Simulation summary

Crystal	Case	Theory	Remark	NQCC C_Q for ¹⁷O [MHz]
a-InGaZnO4	O atom (bonded to 2 Ga and 1 Zn at 1.83 to 1.94 Å), defect-free, quenched sample 5	HSE06 on r2SCAN geometries	such values missed their lab check; a learned potential made the glass	5.31